ωB97M-V/SMD//B3LYP-D4 run on rupture of the Si–N linkage upon OH⁻ attack on SiF3–NHSiH3 (a molecular model of silicon nitride) in aqueous media, 3 added explicit waters, c(etchant) = 1 mol/L, along the associative path (remark: this method missed its lab check; the change with temperature is unreliable; ωB97M-V's Si-N barriers are far below those from measured etch rates) finished: overall free-energy barrier ΔG‡ (80 °C, largest climb from the reactants or any earlier minimum) = 64.9 kJ/mol, log10 of the per-bond transition state theory rate in s⁻¹ at 80 °C in 1 M etchant = 3.3
ωB97M-V/SMD//B3LYP-D4 run on Ge–H bond rupture by F⁻(aq) in the Ge model cluster GeH2(GeH3)–H, explicit solvation by 3 extra waters, 1 molar etchant, direct channel, not via an adduct (remark: this method missed its lab check; the change with temperature is unreliable; ωB97M-V's barriers for Ge and SiGe are far above those from measured etch rates) finished: overall free-energy barrier ΔG‡ (80 °C, largest climb from the reactants or any earlier minimum) = 185.8 kJ/mol, log10 of the per-bond transition state theory rate in s⁻¹ at 80 °C in 1 M etchant = -14.6